{"formula": "fluorinated (001)-oriented m-HfO₂ slab with 7.6 bridge-bonded F atoms per nm²", "case": "surface Hf atom (bonded to 4 O and 2 F, and to Cl of the adsorbate; 1.1 Å below the adsorbate-free surface's top heavy atom) beside intact adsorbed TiCl4, at a coverage of 0.95/nm²", "xc": "r2SCAN+rVV10", "remark": "one of several forms of this termination; the surface is metastable, as it has a lower form", "length of the shortest hafnium–oxygen bond [Å]": 2.01, "maximum bond distance r_max(Hf–O) [Å]": 2.24, "length of the shortest hafnium–fluorine bond [Å]": 2.08, "maximum bond distance r_max(Hf–F) [Å]": 2.12, "surface–adsorbate Hf–Cl bond length [Å]": 2.60}